Computed values

AuAlS2 [C2, monoclinic], Au-197 Moessbauer spectrometry by r²SCAN => QS(Au) -5.14 mm/s, EFG Vzz (Au) -47.1 ×10²¹ V/m², (Vxx − Vyy)/Vzz at the Au site 0.41
CoAu2F8 [C2/m] by r2SCAN+U+rVV10 => unsigned quadrupole coupling constant (QCC) of Au 337 MHz, highest ν_NQR(Au) 171 MHz
Rb3Cr2SnBr9 [P-3m1, trigonal] by HSE => computed bandgap 0.8 eV
MgTi2MnIr2Al2 [P-4m2, tetragonal] by r2SCAN+SOC => orbital moment per Mn atom (M ∥ c) 0.031 Bohr magnetons, manganese orbital moment m_orb for S ∥ a 0.034 Bohr magnetons
Ti10GeBi6 [P-31m, trigonal] by r2SCAN+SOC => magnetic anisotropy constant K -0.15 MJ/m³, E_MCA -0.076 meV per magnetic atom
SrInAlS4 [Cmcm, orthorhombic] by r2SCAN+rVV10 and r2SCAN => polaron-renormalized hole effective mass 5.1 m0
Mn (manganese) [C2/m, monoclinic] by r²SCAN => Curie-Weiss temperature θCW -1820 K
Ni6RhPd [P4/mmm, tetragonal] by r2SCAN+SOC => orbital moment per Rh atom (M ∥ c) 0.073 Bohr magnetons, orbital moment per Pd atom (M ∥ c) 0.031 Bohr magnetons, rhodium orbital moment m_orb for S ∥ a 0.070 Bohr magnetons, palladium orbital moment m_orb for S ∥ a 0.025 Bohr magnetons
P-4m2 AlInP2(001) [zincblende (100)] on I-42d ZnSnAs2(100), fit 4 by r2SCAN+rVV10 (remark: not checked against measurements) => hole barrier from AlInP2 into ZnSnAs2 -0.74 eV, electron barrier from ZnSnAs2 into AlInP2 0.79 eV
ScAl3C3 [P63/mmc], holes by r2SCAN+SOC (remark: The undoped crystal's own electrons and holes change the coefficient by 10 μV/K or more up to 10¹⁹ per cm³ at 600 K and up to 10²⁰ at 900 K, and the second set's often at heavier doping and lower temperature too. Those values, of which some even have their sign reversed, hang on the gap, and on giving electrons and holes the same relaxation time. r2SCAN usually makes a gap too narrow. HSE06 gives these bands a gap of 0.74 eV) => S at carrier concentration 1e+21 cm⁻³ and T = 300 K 34 μV/K
Y8Ni2Ru [C2/m, monoclinic] by r²SCAN => Curie-Weiss temperature θCW 28 K
MnZnAl2 [I-4m2, tetragonal] by r2SCAN+SOC => magnetic anisotropy constant K 0.018 MJ/m³, E_MCA 0.0062 meV per magnetic atom